Relaxed structures from a DFT study of Ta on Si's site at the perfect screw dislocation in SiC (F-43m)

They can include metastable forms and reference structures, such as a clean host or a free molecule. Learned potentials proposed many of the starting structures, and made any amorphous part.

The defect in the dipole's cell (C288Si287Ta, net moment 0.8 μB), relaxed in r2SCAN:
576
Lattice="16.3671 -15.1168 1.5399 15.8743 15.1168 -1.5401 0 0 12.3218" pbc="T T T"
Si 23.154 7.875 -0.749
C 10.642 7.187 -0.559
C 21.36 7.279 -0.594
Si 10.644 5.302 -0.514
Si 12.424 7.83 -0.458
Si 19.551 10.426 -0.46
C 14.234 4.709 -0.384
C 19.578 4.771 -0.448
Si 16.009 5.36 -0.383
C 16 7.246 -0.411
Si 17.778 7.894 -0.442
C 12.421 9.715 -0.426
C 17.77 9.781 -0.398
Si 14.195 10.366 -0.361
Si 14.26 2.823 -0.278
C 14.175 12.251 -0.249
Si 15.938 12.91 -0.22
C 10.922 -0.393 0.047
Si 31.343 0.306 0.02
C 15.88 14.796 -0.025
Si 4.423 0.367 0.07
Si 10.877 -2.281 0.295
C 4.374 2.247 0.3
Si 27.691 2.785 0.323
C 25.906 2.123 0.409
C 9.128 -2.99 0.524
Ta 21.546 -2.08 0.539
Si 6.148 2.863 0.507
Si 9.095 -4.816 0.601
C 6.144 4.75 0.588
C 23.41 -5.361 0.691
Si 24.065 5.352 0.691
C 24.065 7.236 0.737
C 7.284 -5.36 0.841
Si 7.941 5.33 0.823
C 7.947 7.219 0.785
Si 25.197 -4.75 0.929
C 22.26 4.791 0.915
Si 9.74 7.823 0.94
C 25.184 -2.819 1.019
Si 22.26 2.937 0.986
Si 20.463 7.91 0.984
C 20.46 9.799 1.034
Si 5.422 -2.137 1.145
C 8.27 -0.462 1.121
C 9.804 2.143 1.074
C 11.552 4.683 1.069
Si 13.33 5.327 1.132
Si 18.681 5.39 1.103
C 13.322 7.214 1.098
C 18.678 7.275 1.081
Si 15.1 7.862 1.131
Si 11.523 10.343 1.102
C 3.65 -2.799 1.203
Si 26.972 -2.248 1.226
C 20.484 2.281 1.198
Si 11.575 2.795 1.176
C 16.907 4.74 1.166
C 15.09 9.748 1.17
Si 16.865 10.399 1.17
C 15.162 2.196 1.298
Si 16.925 2.855 1.27
C 16.837 12.284 1.285
Si 20.46 0.411 1.425
C 26.855 -0.372 1.462
C 18.745 -0.288 1.514
Si 9.947 0.264 1.461
Si 15.22 0.31 1.502
Si 28.66 0.283 1.548
C 13.471 -0.35 1.552
C 5.317 -0.257 1.578
Si 1.753 0.338 1.551
C 15.41 -12.923 1.749
Si 13.516 -2.235 1.746
Si 17.177 -12.269 1.774
C 17.073 -2.837 1.767
Si 18.823 -2.173 1.791
C 28.602 2.164 1.81
Si 3.475 2.872 1.844
C 17.155 -10.382 1.88
Si 13.576 -9.794 1.917
Si 18.931 -9.74 1.944
Si 15.345 -7.26 1.921
C 15.335 -5.372 1.884
Si 17.107 -4.727 1.886
C 11.754 -2.888 1.851
C 11.793 -10.44 1.98
C 13.566 -7.906 1.956
C 18.927 -7.852 1.971
C 20.715 -5.326 2.024
Si 11.764 -4.772 1.958
Si 8.181 -2.25 2.01
Si 9.985 -7.283 2.121
Si 20.711 -7.221 2.072
C 9.986 -5.406 2.122
Si 6.998 0.442 2.108
C 7.054 2.306 2.1
Si 24.985 2.805 2.091
Si 22.531 -4.755 2.202
C 22.629 -2.888 2.205
C 24.979 4.695 2.159
Si 23.156 7.882 2.331
Si 6.377 -4.694 2.444
C 8.86 4.693 2.436
C 26.11 -5.412 2.485
C 6.385 -2.793 2.54
Si 23.136 0.432 2.465
C 23.176 2.297 2.477
Si 8.861 2.8 2.497
Si 21.361 5.398 2.497
C 10.638 7.203 2.524
C 21.362 7.279 2.491
Si 24.363 -2.273 2.647
C 19.579 4.769 2.636
Si 10.646 5.312 2.567
Si 12.422 7.836 2.622
Si 17.776 7.892 2.639
Si 19.548 10.421 2.62
C 27.883 -2.888 2.75
Si 19.587 2.89 2.741
C 14.23 4.704 2.696
Si 16.006 5.356 2.698
C 15.998 7.243 2.669
C 12.413 9.723 2.656
C 17.768 9.777 2.682
Si 14.191 10.37 2.721
Si 2.728 -2.176 2.808
Si 29.646 -2.235 2.848
C 12.479 2.16 2.778
C 17.827 2.23 2.829
Si 14.252 2.816 2.803
C 14.166 12.257 2.834
Si 15.932 12.913 2.863
C 21.448 -0.294 2.951
C 29.596 -0.349 3.037
Si 12.532 0.279 3.042
Si 17.863 0.345 3.029
C 10.73 -0.376 3.131
C 2.63 -0.293 3.059
C 16.123 -0.32 3.069
Si 26.078 0.266 3.136
Si 31.349 0.308 3.082
Si 4.365 0.358 3.143
C 15.867 14.798 3.06
C 18.076 -12.892 3.292
Si 14.503 -12.3 3.323
C 14.417 -2.866 3.302
Si 16.174 -2.205 3.274
C 14.478 -10.412 3.433
Si 16.255 -9.763 3.43
Si 14.438 -4.751 3.416
C 19.787 -2.807 3.383
Si 10.834 -2.252 3.375
C 4.372 2.248 3.382
Si 27.699 2.797 3.414
C 19.828 -10.361 3.492
C 16.246 -7.875 3.462
Si 12.67 -7.284 3.514
Si 18.025 -7.231 3.494
C 12.666 -5.401 3.484
C 18.019 -5.341 3.451
Si 19.8 -4.704 3.517
Si 21.578 -2.176 3.511
C 24.401 -0.471 3.475
C 25.926 2.144 3.514
Si 10.894 -9.806 3.567
Si 21.609 -9.735 3.634
C 10.89 -7.925 3.616
C 21.611 -7.854 3.646
C 9.045 -2.819 3.6
Si 6.137 2.919 3.598
Si 9.065 -4.742 3.679
C 6.14 4.779 3.677
Si 23.409 -7.274 3.822
C 23.422 -5.4 3.791
Si 24.059 5.34 3.77
C 24.062 7.229 3.814
C 7.279 -5.344 3.923
Si 7.945 5.334 3.909
C 7.949 7.218 3.875
Si 25.23 -4.834 4.016
C 22.264 4.75 3.997
Si 9.742 7.82 4.042
C 25.281 -3.004 4.113
Si 22.27 2.864 4.073
C 11.545 4.674 4.149
Si 20.458 7.907 4.065
C 20.452 9.791 4.116
Si 5.423 -2.159 4.224
C 9.784 2.115 4.177
C 16.905 4.738 4.245
Si 13.327 5.323 4.212
Si 18.679 5.387 4.183
C 13.32 7.212 4.177
C 18.675 7.271 4.161
Si 15.099 7.862 4.21
C 15.09 9.749 4.249
Si 11.522 10.337 4.198
Si 16.866 10.4 4.249
C 3.649 -2.81 4.281
Si 27.018 -2.283 4.315
C 20.498 2.234 4.267
Si 11.564 2.779 4.264
Si 16.923 2.853 4.349
C 15.16 2.195 4.374
C 16.84 12.288 4.363
Si 20.539 0.352 4.49
C 13.468 -0.354 4.6
C 27.049 -0.394 4.55
C 5.258 -0.292 4.635
C 18.779 -0.292 4.589
Si 1.75 0.339 4.642
Si 15.215 0.308 4.564
Si 28.743 0.28 4.632
Si 6.979 0.414 4.624
Si 9.9 0.239 4.719
C 15.411 -12.922 4.827
C 17.089 -2.832 4.845
Si 13.51 -2.239 4.813
Si 17.178 -12.269 4.852
C 11.749 -2.896 4.908
Si 18.853 -2.173 4.859
C 28.621 2.164 4.89
Si 3.474 2.873 4.927
C 17.155 -10.382 4.96
Si 13.579 -9.789 5
Si 18.931 -9.739 5.024
C 13.569 -7.902 5.038
Si 15.347 -7.256 5.003
C 15.338 -5.369 4.966
Si 11.762 -4.778 5.026
Si 17.113 -4.72 4.965
C 11.799 -10.432 5.066
C 18.925 -7.852 5.051
C 20.705 -5.334 5.102
Si 9.982 -7.288 5.183
Si 20.708 -7.223 5.15
C 9.982 -5.409 5.17
Si 22.496 -4.73 5.247
C 22.501 -2.839 5.157
C 24.389 -0.475 5.151
C 7.043 2.237 5.159
Si 24.962 2.801 5.175
C 24.97 4.694 5.241
Si 8.173 -2.302 5.267
Si 23.152 7.871 5.411
Si 6.366 -4.709 5.533
Si 24.311 -2.304 5.515
C 8.851 4.685 5.516
C 26.11 -5.417 5.603
C 6.366 -2.822 5.643
C 8.262 -0.473 5.607
C 23.163 2.239 5.584
Si 8.841 2.791 5.577
Si 10.645 5.301 5.649
Si 21.359 5.395 5.564
C 10.643 7.185 5.606
C 21.359 7.273 5.565
C 19.581 4.756 5.708
C 15.999 7.246 5.749
Si 12.425 7.828 5.705
Si 17.777 7.895 5.718
C 12.421 9.714 5.738
Si 19.55 10.426 5.701
Si 19.592 2.871 5.807
C 14.233 4.709 5.776
Si 16.007 5.359 5.778
C 17.769 9.782 5.763
Si 14.194 10.365 5.802
C 27.881 -2.896 5.86
Si 2.733 -2.17 5.888
Si 29.642 -2.238 5.944
C 12.496 2.164 5.859
C 17.825 2.225 5.904
Si 14.259 2.822 5.882
C 14.175 12.251 5.916
Si 15.937 12.91 5.943
Si 26.028 0.243 6.036
C 2.66 -0.286 6.143
C 16.109 -0.32 6.142
C 21.38 -0.296 6.091
Si 12.614 0.278 6.118
Si 17.863 0.34 6.093
Si 23.1 0.419 6.12
C 15.88 14.796 6.137
C 10.921 -0.394 6.207
C 29.595 -0.353 6.151
Si 31.344 0.307 6.182
Si 4.422 0.367 6.231
Si 16.171 -2.205 6.343
C 18.074 -12.891 6.374
Si 14.511 -12.295 6.405
C 14.408 -2.862 6.379
C 14.482 -10.409 6.514
Si 16.257 -9.761 6.51
C 16.248 -7.875 6.543
C 18.017 -5.343 6.532
Si 14.433 -4.748 6.495
C 19.77 -2.813 6.467
Si 10.875 -2.282 6.455
Si 21.54 -2.159 6.548
C 4.374 2.248 6.461
Si 27.689 2.783 6.485
C 19.829 -10.358 6.574
Si 10.887 -9.802 6.648
Si 12.665 -7.28 6.594
Si 18.025 -7.23 6.574
C 12.658 -5.394 6.565
Si 19.795 -4.702 6.595
C 25.906 2.119 6.572
Si 21.608 -9.724 6.724
C 10.881 -7.912 6.696
C 21.611 -7.841 6.73
C 9.126 -2.991 6.684
Si 6.148 2.864 6.668
C 6.144 4.752 6.749
Si 9.094 -4.818 6.762
Si 23.406 -7.247 6.895
C 23.405 -5.351 6.855
Si 24.063 5.349 6.851
C 7.944 7.226 6.946
C 24.064 7.234 6.898
C 7.283 -5.363 7.002
Si 7.94 5.334 6.985
Si 25.191 -4.749 7.092
Si 22.256 2.927 7.144
C 22.259 4.785 7.073
Si 9.739 7.825 7.102
Si 20.462 7.909 7.143
C 25.169 -2.823 7.177
C 9.804 2.142 7.236
C 11.552 4.682 7.231
C 18.679 7.273 7.238
C 20.46 9.799 7.194
Si 5.422 -2.137 7.306
C 8.269 -0.462 7.282
Si 11.575 2.794 7.337
C 16.907 4.739 7.324
Si 13.331 5.326 7.293
Si 18.682 5.387 7.257
C 13.323 7.213 7.259
Si 15.1 7.862 7.292
C 15.091 9.747 7.332
Si 11.52 10.342 7.264
Si 16.865 10.399 7.33
C 3.649 -2.799 7.364
Si 26.96 -2.251 7.388
C 20.489 2.254 7.352
Si 16.924 2.853 7.426
C 16.838 12.284 7.446
C 15.16 2.195 7.456
C 26.854 -0.374 7.623
Si 9.947 0.264 7.622
Si 20.476 0.368 7.577
C 13.469 -0.351 7.711
C 5.317 -0.257 7.739
C 18.745 -0.291 7.674
Si 1.753 0.338 7.712
Si 15.218 0.309 7.659
Si 28.658 0.281 7.709
C 15.411 -12.922 7.911
Si 17.177 -12.267 7.934
C 17.076 -2.834 7.921
Si 13.513 -2.236 7.903
Si 18.834 -2.174 7.927
C 17.155 -10.38 8.041
C 15.335 -5.372 8.044
Si 17.108 -4.721 8.042
C 11.752 -2.889 8.011
C 28.602 2.163 7.971
Si 3.475 2.873 8.004
C 11.792 -10.441 8.142
Si 13.575 -9.794 8.078
Si 18.931 -9.736 8.105
C 13.567 -7.906 8.116
C 18.926 -7.848 8.132
Si 15.345 -7.258 8.081
Si 11.763 -4.772 8.118
Si 20.709 -7.212 8.231
C 20.706 -5.32 8.184
C 22.503 -2.794 8.237
Si 8.181 -2.25 8.171
Si 9.984 -7.285 8.281
C 9.985 -5.407 8.282
Si 22.495 -4.699 8.328
Si 6.998 0.442 8.269
C 7.054 2.306 8.261
Si 24.981 2.809 8.252
C 24.98 4.698 8.32
Si 23.156 7.883 8.491
C 26.105 -5.409 8.648
Si 6.377 -4.695 8.604
Si 23.117 0.449 8.629
C 23.172 2.311 8.643
C 8.86 4.694 8.595
C 21.363 7.281 8.649
C 6.385 -2.794 8.701
Si 8.861 2.801 8.658
Si 10.647 5.313 8.727
Si 21.361 5.401 8.653
C 10.638 7.204 8.684
Si 24.299 -2.248 8.76
C 19.579 4.773 8.788
C 15.999 7.242 8.829
Si 12.423 7.835 8.783
Si 17.778 7.891 8.798
C 12.414 9.723 8.816
C 17.769 9.777 8.842
Si 19.549 10.42 8.78
C 27.873 -2.89 8.912
C 12.479 2.16 8.939
Si 19.586 2.896 8.883
C 14.231 4.704 8.857
Si 16.007 5.355 8.858
Si 14.191 10.369 8.881
Si 2.729 -2.176 8.969
Si 29.641 -2.236 9.011
C 17.824 2.233 8.984
Si 14.253 2.815 8.963
C 14.165 12.256 8.994
Si 15.932 12.912 9.024
C 21.426 -0.245 9.147
C 29.593 -0.35 9.199
C 2.63 -0.293 9.22
C 16.118 -0.318 9.225
Si 12.532 0.278 9.202
Si 17.857 0.348 9.177
Si 31.347 0.307 9.244
C 15.867 14.797 9.22
C 10.73 -0.377 9.292
Si 26.07 0.27 9.29
Si 4.365 0.358 9.304
Si 16.166 -2.204 9.42
C 18.076 -12.892 9.453
Si 14.502 -12.3 9.484
C 14.412 -2.866 9.458
C 19.754 -2.801 9.536
Si 10.834 -2.252 9.536
C 4.372 2.249 9.542
C 14.478 -10.412 9.594
Si 16.254 -9.763 9.59
C 16.245 -7.875 9.623
C 12.665 -5.4 9.644
C 18.015 -5.339 9.613
Si 14.436 -4.751 9.574
Si 21.501 -2.112 9.587
C 24.389 -0.46 9.624
Si 27.699 2.798 9.574
C 19.828 -10.36 9.653
Si 10.894 -9.804 9.728
Si 12.669 -7.284 9.674
Si 18.023 -7.23 9.654
Si 19.791 -4.696 9.672
C 25.925 2.148 9.674
Si 21.609 -9.733 9.794
C 10.89 -7.924 9.776
C 21.609 -7.85 9.805
Si 9.065 -4.741 9.839
C 9.045 -2.819 9.76
Si 6.137 2.919 9.759
C 6.14 4.78 9.836
C 23.403 -5.364 9.933
Si 24.061 5.348 9.93
Si 23.401 -7.256 9.972
C 7.947 7.226 10.026
C 24.064 7.234 9.974
C 7.28 -5.343 10.083
Si 7.944 5.338 10.065
Si 25.217 -4.822 10.169
Si 22.267 2.887 10.227
C 22.264 4.767 10.159
Si 9.74 7.825 10.198
Si 20.459 7.909 10.225
C 25.238 -2.991 10.252
C 9.785 2.115 10.338
C 11.546 4.674 10.31
Si 18.68 5.39 10.341
C 13.321 7.211 10.337
C 18.677 7.273 10.321
C 20.453 9.793 10.277
C 3.65 -2.81 10.442
Si 5.423 -2.159 10.384
C 20.483 2.286 10.42
Si 11.565 2.78 10.425
C 16.907 4.74 10.406
Si 13.328 5.323 10.373
Si 15.1 7.861 10.371
C 15.091 9.748 10.409
Si 11.521 10.339 10.354
Si 16.867 10.399 10.409
Si 27.001 -2.279 10.468
C 15.161 2.196 10.535
Si 16.924 2.855 10.506
C 16.841 12.287 10.523
Si 20.509 0.426 10.618
C 27.04 -0.391 10.708
C 18.767 -0.275 10.744
Si 15.214 0.309 10.723
C 13.468 -0.354 10.761
C 5.259 -0.292 10.796
Si 1.75 0.338 10.803
Si 28.739 0.279 10.792
Si 6.979 0.415 10.784
Si 9.901 0.239 10.88
C 15.41 -12.923 10.987
Si 17.177 -12.27 11.013
C 17.066 -2.828 10.998
Si 13.511 -2.239 10.973
Si 18.814 -2.157 10.984
C 17.154 -10.383 11.121
C 15.336 -5.369 11.127
Si 17.107 -4.719 11.123
C 11.749 -2.895 11.069
C 28.619 2.163 11.05
Si 3.474 2.872 11.088
C 11.799 -10.431 11.226
Si 13.578 -9.789 11.16
Si 18.93 -9.742 11.184
C 13.569 -7.902 11.199
C 18.922 -7.855 11.212
Si 15.346 -7.257 11.163
Si 11.762 -4.776 11.187
Si 9.984 -7.285 11.343
Si 20.705 -7.23 11.309
C 9.982 -5.407 11.331
C 20.696 -5.338 11.26
C 22.475 -2.831 11.278
C 24.377 -0.463 11.291
C 7.043 2.237 11.319
Si 24.971 2.815 11.331
Si 22.482 -4.743 11.412
Si 8.174 -2.301 11.428
C 24.974 4.704 11.401
Si 6.367 -4.708 11.693
Si 24.326 -2.284 11.688
C 23.172 2.273 11.741
Si 8.841 2.792 11.736
C 8.851 4.686 11.674
Si 21.359 5.403 11.727
C 26.107 -5.41 11.755
C 6.367 -2.821 11.804
C 8.263 -0.472 11.768
C 27.876 -2.894 12.012
Si 2.734 -2.171 12.048
C 12.498 2.164 12.021
Si 19.585 2.894 11.967
Si 29.64 -2.238 12.101
C 17.824 2.232 12.067
C 21.357 -0.142 12.185
Si 26.03 0.25 12.197
C 29.593 -0.353 12.31
C 2.66 -0.287 12.304
C 16.108 -0.317 12.305
Si 12.616 0.279 12.28
Si 17.856 0.348 12.25
Si 23.112 0.465 12.255
C 18.074 -12.892 12.535
C 14.407 -2.861 12.542
Si 16.166 -2.202 12.504
Si 14.51 -12.296 12.565
C 19.684 -2.846 12.592
C 14.481 -10.411 12.674
C 19.829 -10.36 12.734
Si 16.255 -9.764 12.671
C 16.244 -7.879 12.704
Si 18.02 -7.24 12.736
C 12.659 -5.393 12.726
C 18.007 -5.354 12.695
Si 14.433 -4.748 12.656
Si 10.89 -9.797 12.809
Si 12.667 -7.278 12.755
Si 19.783 -4.738 12.755
Si 21.609 -9.727 12.885
C 10.883 -7.909 12.857
C 21.611 -7.844 12.889
Si 23.409 -7.255 13.054
